DFT-r2SCAN predicts that Ti diffusion along the coincidence interface of Ru(0001) with O-terminated α-quartz SiO2(0001) (matched at 13:4 surface cells, rotated by 13.9°, SiO2 strained by -0.9% and -0.9%) (remark: this method missed its lab check; an idealized interface) has a ΔE_sub of Ti relative to the most stable Ti state there of 0.89 eV.
DFT-r2SCAN predicts that diffusive transport of titanium in the bulk of iridium (remark: this method missed its lab check) has a ΔE_sub of Ti relative to the most stable Ti state there of 0.00 eV and a relative energy of the substitutional Ti–vacancy pair on Ir sites, referenced to the most stable Ti state there of 1.58 eV.